First-principles data

We ran harmonic transition-state theory on RPBE//rev-vdW-DF2 on Mo(cyclo-C(CHCH3)CHCHCHCHCH)* → Mo* + cyclo-C(CHCH3)CHCHCHCHCH* on Mo(110) (remark: close to its periodic image, so may depend on the cell's size) and found that its log10 of the rate constant of the forward reaction in s⁻¹ at 200 °C is 8.0, its log10 of the rate constant of the forward reaction in s⁻¹ at 300 °C is 8.9, its log10 of the rate constant of the forward reaction in s⁻¹ at 400 °C is 9.6 and its log10 of the backward rate constant in site⁻¹ s⁻¹ at 300 °C and unit coverages is 6.1.
When the reaction Ni(tmeda)Cl2* + SiI3* → Ni(tmeda)Cl* + SiClI3* on Ni-terminated δ-Ni2Si(100) (axes b < a < c) (tmeda: tetramethylethylenediamine) is calculated with harmonic transition-state theory on RPBE//rev-vdW-DF2 (remark: close to its periodic image, so may depend on the cell's size; only an estimate, as no saddle converged; further bonds break past the saddle), the log10 of the forward rate coefficient in s⁻¹ per surface site at 200 °C, for unit coverages of the reactants is -2.7, the log10 of the forward rate coefficient in s⁻¹ per surface site at 300 °C, for unit coverages of the reactants is 0.2, the log10 of the forward rate coefficient in s⁻¹ per surface site at 400 °C, for unit coverages of the reactants is 2.2 and the log10 of the backward rate constant in site⁻¹ s⁻¹ at 300 °C and unit coverages is 2.6.
We ran harmonic transition-state theory on RPBE//rev-vdW-DF2 on the elementary step *CHOH → *COH + *H over Sc/Si-terminated ScSi(010) (lattice parameters ordered c < a < b) and found that its log10 of the rate constant of the forward reaction in s⁻¹ at 200 °C is 2.7, its log10 of the rate constant of the forward reaction in s⁻¹ at 300 °C is 4.6 and its log10 of the rate constant of the forward reaction in s⁻¹ at 400 °C is 6.0.
When H abstraction from N2H4* by Me-amd* yielding NH2NH* and HMe-amd* on the (0001) surface of ruthenium (HMe-amd: N,N'-dimethylacetamidine, Me-amd: N,N'-dimethylacetamidinate) is calculated with harmonic transition-state theory on RPBE//rev-vdW-DF2, the log10 of the forward rate coefficient in s⁻¹ per surface site at 200 °C, for unit coverages of the reactants is 4.5, the log10 of the forward rate coefficient in s⁻¹ per surface site at 300 °C, for unit coverages of the reactants is 5.7, the log10 of the forward rate coefficient in s⁻¹ per surface site at 400 °C, for unit coverages of the reactants is 6.6 and the log10 of the backward rate constant in site⁻¹ s⁻¹ at 300 °C and unit coverages is 5.9.
When the surface reaction CH2CH(CH)O(ads) + O(ads) → CH2CH(C)O(ads) + OH(ads) on Rh(211) is calculated with harmonic transition-state theory on rev-vdW-DF2 (remark: this method missed its lab check on barriers), the log10 of the forward rate coefficient in s⁻¹ per surface site at 200 °C, for unit coverages of the reactants is 0.2, the log10 of the forward rate coefficient in s⁻¹ per surface site at 300 °C, for unit coverages of the reactants is 2.4, the log10 of the forward rate coefficient in s⁻¹ per surface site at 400 °C, for unit coverages of the reactants is 4.0 and the log10 of the backward rate constant in site⁻¹ s⁻¹ at 300 °C and unit coverages is -3.0.
We ran harmonic transition-state theory on rev-vdW-DF2 on Al(CH3)Cl2_ads → Al(CH3)Cl_ads + Cl_ads on aluminum-terminated Al3Ti(110) (remark: this method missed its lab check on barriers) and found that its log10 of the rate constant of the forward reaction in s⁻¹ at 200 °C is 10.4, its log10 of the rate constant of the forward reaction in s⁻¹ at 300 °C is 10.8, its log10 of the rate constant of the forward reaction in s⁻¹ at 400 °C is 11.1, its log10 of the backward rate constant in site⁻¹ s⁻¹ at 300 °C and unit coverages is 12.3 and its base-10 logarithm of the reactive sticking coefficient at 300 °C is 0.0.
When the reaction Al(EtCp)I* → AlI* + (EtCp)* on Al/Co-terminated CoAl(110) is calculated with harmonic transition-state theory on RPBE//rev-vdW-DF2, the log10 of the rate constant of the forward reaction in s⁻¹ at 200 °C is 9.5, the log10 of the rate constant of the forward reaction in s⁻¹ at 300 °C is 10.1, the log10 of the rate constant of the forward reaction in s⁻¹ at 400 °C is 10.5 and the log10 of the backward rate constant in site⁻¹ s⁻¹ at 300 °C and unit coverages is 7.7.
We ran harmonic transition-state theory on optB88-vdW//rev-vdW-DF2 on CH3CH* dissociation to CH3* + CH* on β-Mo2N(001) (Mo/N termination) (remark: the same calculation in rev-vdW-DF2 missed its lab check on barriers) and found that its log10 of the rate constant of the forward reaction in s⁻¹ at 200 °C is 6.7, its log10 of the rate constant of the forward reaction in s⁻¹ at 300 °C is 7.8, its log10 of the rate constant of the forward reaction in s⁻¹ at 400 °C is 8.7 and its log10 of the backward rate constant in site⁻¹ s⁻¹ at 300 °C and unit coverages is 1.9.
We ran harmonic transition-state theory on RPBE//rev-vdW-DF2 on the cyclo[CH(SiCl2)CHCHCHCH](ad) → C5H5(ad) + SiCl2(ad) reaction on the Si termination of TiSi(210) (unit cell with b < c < a) (remark: the saddle has no imaginary mode on a rigid slab; the saddle is mainly another motion than the bond's breaking) and found that its log10 of the rate constant of the forward reaction in s⁻¹ at 200 °C is 7.2, its log10 of the rate constant of the forward reaction in s⁻¹ at 300 °C is 8.0, its log10 of the rate constant of the forward reaction in s⁻¹ at 400 °C is 8.5 and its log10 of the backward rate constant in site⁻¹ s⁻¹ at 300 °C and unit coverages is 6.0.
When the splitting of adsorbed CHNH into adsorbed HCN and one hydrogen adatom on the silicon-terminated (10-11) plane of hexagonal MoSi2 is calculated with harmonic transition-state theory on r2SCAN+rVV10//rev-vdW-DF2 (remark: the same calculation in rev-vdW-DF2 missed its lab check on barriers), the log10 of the rate constant of the forward reaction in s⁻¹ at 200 °C is 1.3, the log10 of the rate constant of the forward reaction in s⁻¹ at 300 °C is 3.4, the log10 of the rate constant of the forward reaction in s⁻¹ at 400 °C is 4.9 and the log10 of the backward rate constant in site⁻¹ s⁻¹ at 300 °C and unit coverages is 1.9.
When the reaction CH3* → CH2* + H* on Al/Ni-terminated NiAl(110) is calculated with harmonic transition-state theory on optB88-vdW//rev-vdW-DF2 (remark: the same calculation in rev-vdW-DF2 missed its lab check on barriers), the log10 of the rate constant of the forward reaction in s⁻¹ at 200 °C is 4.6, the log10 of the rate constant of the forward reaction in s⁻¹ at 300 °C is 6.1, the log10 of the rate constant of the forward reaction in s⁻¹ at 400 °C is 7.2 and the log10 of the backward rate constant in site⁻¹ s⁻¹ at 300 °C and unit coverages is 8.6.
We ran harmonic transition-state theory on r2SCAN+rVV10//rev-vdW-DF2 on H2* dissociation to 2 H* on the Ir(111) surface covered with 2.5 EtCp per nm² (surface cell area 1.61 nm²) (remark: the same calculation in rev-vdW-DF2 missed its lab check on clean surfaces' barriers; it may split as it lands; the saddle is mainly another motion than the bond's breaking) and found that its log10 of the rate constant of the forward reaction in s⁻¹ at 200 °C is 8.4, its log10 of the rate constant of the forward reaction in s⁻¹ at 300 °C is 9.0 and its log10 of the rate constant of the forward reaction in s⁻¹ at 400 °C is 9.4.